Q: What does PBEsol ΔSCF on r2SCAN+rVV10 geometries give for a C atom (in C14H17Ru; bonded to 2 H and 2 C; one of 2 alike) of the adsorbed product of the step Ru(EtCp)2 → C14H17Ru* + H* (Ru(EtCp)2 dissociates at a C-H bond of an ethyl's CH3) on bare Ru(0001) surface (coverage 0.99 per nm²) (remark: not checked against measurements; the product may have lower forms; the hole is probably overscreened in this small cell; a charge-transfer final state, so the main line may lie higher)?
A: The core-level C 1s binding-energy shift (relative to C bonded to 2 H and 2 C in gaseous Ru(EtCp)2, after adding the adsorbate-free surface's work function) is 0.83 eV.

Q: What does LAK on r2SCAN geometries give for an H atom (of a hydroxyl; nearest O at 0.978 and 2.04 Å; its O has Ga at 1.87 Å (which has 4 O), In at 2.21 Å (5 O)) at interstitial H (charge -1; as a hydroxyl; nearest metals Ga at 2.5 Å, In at 2.7 Å, Ga at 3.2 Å, In at 3.2 Å and Ga at 3.5 Å) in amorphous oxide with a metal composition of In:Ga:Zn = 2:2:1 (remark: such values missed their lab check, which had only other elements; a learned potential made the glass; it may ionize in a larger cell; metals trap two of the electrons, and in HSE06 such forms are almost never as stable as charge +1; includes a lasting rearrangement of the glass)?
A: The ²H quadrupole coupling constant C_Q is 0.260 MHz and the asymmetry parameter η of the electric field gradient tensor is 0.06.

Task: estimate the harmonic transition-state theory on optB88-vdW//rev-vdW-DF2 result for CH3C(CH2)(CH3)N(ads) → CH3C(CH2)CH3(ads) + N(ads) on the W(110) surface (remark: the same calculation in rev-vdW-DF2 missed its lab check on barriers).
Answer: log10 of the forward rate coefficient in s⁻¹ at 200 °C 6.3, log10 of the forward rate coefficient in s⁻¹ at 300 °C 7.5, log10 of the forward rate coefficient in s⁻¹ at 400 °C 8.4 and common logarithm of the rate constant of the back reaction in s⁻¹ per site, at 300 °C and unit coverages 2.6

Q: What does DFT-HSE06 give for P_{O} in ZnGaInO4 (space group No. 10) (Ga and Zn ordered in rows, charge +2, spin 1/2, on the O site with 2 Ga and 2 Zn at a mean 2.03 Å, about C1 symmetry, nucleus: O with 1 Ga at 1.96 Å and 3 In at 2.18 to 2.33 Å, 2.77 Å from the atom with the most spin) (remark: this charge is never the stable one)?
A: The p-orbital spin population in the atom's PAW sphere is 0.030 electrons.

Q: What does DFT-r2SCAN give for an O atom (bonded to 4 Zn at 1.91 to 2.00 Å) in amorphous In-Zn-O with In:Zn = 1:3 (defect-free, quenched sample 1) (remark: such values missed their lab check; a learned potential made the glass)?
A: The electric quadrupole coupling constant C_Q of the O-17 nucleus is 1.88 MHz and the asymmetry parameter η of the electric field gradient tensor is 0.33.

Task: estimate the r2SCAN+rVV10 result for a free-standing HfO2 slab (parent phase: polar orthorhombic Pca21, orientation: (101), cation layers: 16) (polar axis c, bare, faces named by its polarization as cut) (remark: not checked against measurements; the film left that phase as it relaxed, and what it became depends on the search; the phase may yet survive in DFT; a lower form may have been missed).
Answer: mean metal–ligand bond distance ⟨d⟩ in metal layer 7 numbered from the positive polar face 2.138 Å, mean metal–ligand bond distance ⟨d⟩ in metal layer 8 numbered from the positive polar face 2.113 Å, mean metal–ligand bond distance ⟨d⟩ in metal layer 9 numbered from the positive polar face 2.127 Å, mean metal–ligand bond distance ⟨d⟩ in metal layer 10 numbered from the positive polar face 2.128 Å, mean metal–ligand bond distance ⟨d⟩ in metal layer 11 numbered from the positive polar face 2.129 Å and mean metal–ligand bond distance ⟨d⟩ in metal layer 12 numbered from the positive polar face 2.129 Å

Q: What does optB88-vdW//rev-vdW-DF2 give for the reaction MoO2Cl2* → MoO2Cl* + Cl* on Mo(110) precovered with 5.3 H per nm² (1.12 nm² cell) (remark: the same calculation in rev-vdW-DF2 missed its lab check on clean surfaces' barriers)?
A: The transition-state energy referenced to the vapor-phase reactant is -4.43 eV and the E_TS(covered) − E_TS(clean), both relative to the gas phase is 0.04 eV.

Task: estimate the ωB97M-V//ωB97X-D3(BJ) result for the gas-phase dissociation RhMe(CO)3⁺ → RhMe(CO)2 + CO⁺ (remark: not checked against measurements).
Answer: 0 K dissociation energy 7.56 eV

Task: estimate the ωB97M-V//ωB97X-D3(BJ) result for the gas-phase dissociative electron attachment e⁻ + SiF3(OH) → SiF3⁻ + OH (remark: not checked against measurements).
Answer: reaction threshold energy from thermochemistry at 0 K 3.42 eV

Q: What does DFT-r2SCAN give for interstitial O in amorphous In-Zn oxide (In:Zn = 2:1) (charge 0, as a peroxide ion, with O bonded to In at 2.11 Å, In at 2.23 Å, and O bonded to Zn at 1.97 Å, In at 2.20 Å) (remark: a learned potential made the glass)?
A: The length of the O-O bond is 1.488 Å, the ω_max of the defect (harmonic, host fixed) is 858 1/cm and the mean Bader atomic charge Q_B of the specified O atoms is -0.70 e.

Q: What does PBE0-D3(BJ)/SMD//B3LYP-D4 give for H3PO4-induced splitting of Si(OSiH3)3-OH (SiO2 model cluster) at its Si–O bond under aqueous conditions (3 further explicit waters, etchant at 1 mol/L, associative path) (remark: this method missed its lab check)?
A: The Gibbs free energy of the reactant complex relative to the separated reactants at 25 °C is 16.4 kJ/mol, the G_rel of the 1st TS (forming Si–O bond, 25 °C, zero at separated reactants) is 58.3 kJ/mol, the Gibbs energy change from the separated reactants to the first intermediate (adduct) at 25 °C is 51.6 kJ/mol, the G(TS2) − G(separated reactants) for H transfer at 25 °C is 64.2 kJ/mol, the Gibbs energy ΔG of the 2nd intermediate (addition complex) relative to the infinitely separated reactants at 25 °C is 57.1 kJ/mol and the Gibbs energy ΔG of the Si–O bond-breaking transition state TS3 at 25 °C referenced to infinitely separated reactants is 61.1 kJ/mol.

Task: estimate the r2SCAN+rVV10 result for rutile TiO2 with 1 Sn for Ti in 8 formula units ((110) film clamped to the lattice of SnO2, space group Cm) (remark: not checked against measurements).
Answer: effective number of nearest neighbors around Sn 6, Δr_max(Sn) from the ideal site 0.07 Å and Δr_max(O) from the ideal site 0.17 Å

Task: estimate the r2SCAN+rVV10 result for the reaction Si2H6(g) → SiH3* + SiH3* (dissociative adsorption; SiH3 goes to the Ge atom and SiH3 to the Si atom) at two bonded surface atoms (bare Si and bare Ge) on otherwise H-covered Si(110) (1.25 nm² cell).
Answer: d(Si–Ge) at the TS (bond formed) 2.60 Å, transition-state interatomic distance of the Si–Si bond made in the reaction 2.50 Å, transition-state interatomic distance of the Si–Si bond broken in the reaction 2.48 Å and lower bound on the imaginary vibrational wavenumber of the transition state 154 1/cm

Q: What does HSE06 on r2SCAN+rVV10 geometries give for a free-standing (0001) film of 4 cation layers cut from hexagonal (P-3m1) La2O3 (indexed on a 3.9 × 3.9 × 6.1 Å cell, at +2% biaxial strain, bare) (remark: this method missed its lab check; the k-mesh can miss a band edge)?
A: The E_vac − E_VBM(bulk) averaged over both surfaces is 5.91 eV.

Task: estimate the PBEsol on HSE06 geometries result for a vacancy of Si in 4H-SiC (space group P63mc) (4H polytype, charge -2, spin 1, on the quasi-cubic site of Si, about Cs symmetry, nucleus: Si with 4 C at 1.82 to 1.90 Å, 3.69 Å from the atom with the most spin, mean of 2 alike) (remark: not fully relaxed; the isotropic part lacks core polarization).
Answer: isotropic ²⁹Si hyperfine parameter A_iso 9.55 MHz and A_dip(²⁹Si) (A∥ = A_iso + 2A_dip) 0.15 MHz

Q: What does optB88-vdW//rev-vdW-DF2 give for cyclo[CH2CH2CH2CH2CH] on the Al termination of θ-CuAl2(001) (remark: the same calculation in rev-vdW-DF2 missed its lab check)?
A: The formation energy relative to CH4(g) and H2(g) is 3.34 eV.

Task: estimate the ωB97X-D3(BJ) result for the exchange reaction AlCl3(g) + AlH(CH3)2(g) → AlHCl2(g) + Al(CH3)2Cl(g).
Answer: Al-H distance (new bond, first product) 1.56 Å, Mayer bond order between the newly bonded Al and H atoms in the first product 0.96, partial atomic charge (Hirshfeld) on Al in product 1 0.54 e, newly formed Al–Cl bond distance in product 2 2.11 Å, Mayer bond order (MBO) of the newly formed Al–Cl bond in the second product 1.14 and Al Hirshfeld charge (product 2) 0.58 e

Task: estimate the DFT-r2SCAN result for a Ga atom (bonded to 5 O; 3.21 Å from the defect) at an O vacancy (charge +2; the missing O was bonded to 4 Ga; nearest metals Ga at 1.9 Å, Ga at 2.1 Å, Ga at 2.4 Å, Ga at 2.6 Å and Ga at 3.1 Å) in non-crystalline Ga2O3 (remark: such values missed their lab check; a learned potential made the glass).
Answer: ⁷¹Ga quadrupolar coupling constant C_Q -15.5 MHz and asymmetry parameter η of the electric field gradient tensor 0.39

Task: estimate the scalar-relativistic r2SCAN result for an isolated pair of neutral P and Hf atoms (lowest electronic state found, spin-unrestricted).
Answer: twice the total spin projection (2S_z) at 1.2 Å 3, twice the total spin projection (2S_z) at 1.6 Å 1, twice the total spin projection (2S_z) at 1.8 Å 1 and twice the total spin projection (2S_z) at 2 Å 1

Task: estimate the DFT-HSE06 result for Y_{Al} in alpha-Al2O3 (space group No. 167).
Answer: no-phonon line energy for electron trapping by the defect in charge state +1 7.75 eV, relaxation energy E_rel (electron capture, initial charge +1) 1.61 eV, average phonon energy ⟨ħω⟩ for electron trapping at a defect of charge +1 83 meV, Huang–Rhys factor S (lower bound, electron capture, q = +1) 19.4, classical barrier for nonradiative electron capture in the +1 charge state 5.86 eV and photoluminescence peak energy for radiative recombination of a conduction-band electron with the defect in charge state +1 6.14 eV

Q: What does DFT-PBEsol give for charge-compensated Gd-doped tetragonal ZrO2 (P42/nmc) with Gd on 6.25% of cation sites and vacancies on 1.56% of O sites (clamped to the polar phase's (111) plane at +3% biaxial strain, in its own lowest orientation, one quasi-random Zr30Gd2O63 cell) (remark: not checked against measurements; the tetragonal cell is distorted, and is tetragonal only on average)?
A: The average ion-clamped dielectric constant ε_∞ is 5.38.

Q: What does ωB97M-V//ωB97X-D3(BJ) give for the gas-phase dissociation CaMe2⁺ → CaMe⁺ + CH3 (remark: not checked against measurements)?
A: The 0 K dissociation energy is 0.54 eV.

Task: estimate the rev-vdW-DF2 result for an adlayer of OH on the Si-terminated (10-12) surface of NbSi2 (1.53 nm² cell) (remark: the surface itself rearranges; at best metastable in rev-vdW-DF2; may be far too high, as forms that rebuild the surface were set aside).
Answer: electron work function at a surface coverage of 19.6 nm⁻² 3.46 eV and Bader net charge per adsorbed species (mean) at 19.6/nm² -0.80 e

Task: estimate the DFT-HSE06 result for an O atom (bonded to 2 Si at 1.62 to 1.63 Å with an angle of 139°; 3.3 Å from the defect's centre; 1.6 Å into the amorphous SiO2 from the interface) at a Si dangling bond (backed by three Si, a centre of the Pb family) (charge 0; spin moment 1 μB; 1.3 Å into the Si from the interface) in a stack of Si(001) with an overlayer of SiO2 (model 2) (remark: one small model of the interface).
Answer: ground-state intrinsic atomic orbital charge q_IAO of O -0.90 e

Q: What does harmonic transition-state theory on optB88-vdW//rev-vdW-DF2 give for the reaction cyclo[CH2CH2CH2CHCHCH]* → chd* + H* on Si-terminated TiSi(210) (axes b < c < a) (chd: 1,3-cyclohexadiene) (remark: the same calculation in rev-vdW-DF2 missed its lab check on barriers)?
A: The log10 of the forward rate coefficient in s⁻¹ at 200 °C is 4.4, the log10 of the forward rate coefficient in s⁻¹ at 300 °C is 5.8, the log10 of the forward rate coefficient in s⁻¹ at 400 °C is 6.8 and the common logarithm of the rate constant of the back reaction in s⁻¹ per site, at 300 °C and unit coverages is 7.6.

Q: What does ωB97M-V//ωB97X-D3(BJ) give for gaseous Pt(CO)2(OH2) (name: aquadicarbonylplatinum)?
A: The energy change of the anion on relaxation from the neutral geometry (anion consists of weakly bound fragments) is -0.95 eV.

Q: What does RPBE//rev-vdW-DF2 give for ZrCl4 adsorbed on Si-terminated ZrSi2(021) (axes c < a < b) (remark: the same calculation in rev-vdW-DF2 missed its lab check)?
A: The adsorbate binding energy (negative = attractive) is 0.02 eV and the formation energy (reference species: Zr(s), HCl(g), H2(g)) is -5.48 eV.

Q: What does rev-vdW-DF2 give for the surface step AlH(CH3)2Br* + TiBr3* → Ti(CH3)Br3* + AlH(CH3)Br* on the aluminum-terminated (110) face of Al3Ti (remark: this method puts whole depositions too far uphill; the program warned about an electronic state)?
A: The ΔE_r (each adsorbed species calculated separately) is -0.33 eV.

Task: estimate the PBE0-D3(BJ)//ωB97X-D3(BJ) result for the gas-phase dissociative ionization e⁻ + InMe2(SH) → InMe(SH) + CH3⁺ + 2 e⁻ (remark: not checked against measurements).
Answer: reaction threshold energy from thermochemistry at 0 K 12.56 eV

Task: estimate the HSE06 on r2SCAN geometries result for an O atom (bonded to 4 In at 2.10 to 2.23 Å) (the higher in coupling of 2 such) in non-crystalline In2O3 (defect-free, quenched sample 2) (remark: such values missed their lab check; a learned potential made the glass).
Answer: electric quadrupole coupling constant C_Q of the O-17 nucleus 2.48 MHz

Q: What does HSE06 ΔSCF on r2SCAN+rVV10 geometries give for a C atom (in C12H31AlN3; bonded to 2 H, N and C; C-N 1.45 Å, C-C 1.53 Å; one of 4 alike) of reacted Al(NEt2)3 (turned into C12H31AlN3 (with H from the slab, on O)) on α-cristobalite SiO2(101) with 4.9 single silanols per nm² (coverage 0.61 per nm²) (remark: its lab check passed, but had no case like this; other products may be lower)?
A: The C 1s core ionization energy (relative to the vacuum level of the surface with no adsorbate, calibrated using one experimental peak) is 290.94 eV.

Q: What does r2SCAN ΔSCF on r2SCAN+rVV10 geometries give for a surface Ni atom (bonded to 4 Si, and to C of the adsorbate; level with the adsorbate-free surface's top heavy atom) beside reacted CF2 (split into CF (on Ni and Si) and F (on Si)) on clean NiSi(010) surface (indexed in Pnma with b as the shortest axis) (coverage 0.89 per nm²) (remark: its lab check passed, but had no case like this; the thin slab distorts; the surface is metastable, as it has a lower form; its calibration, in a metal, may not carry over; other products may be lower)?
A: The Ni 2p3/2 core-level binding energy (CLBE, Fermi-level reference, aligned to one measured peak) is 853.02 eV.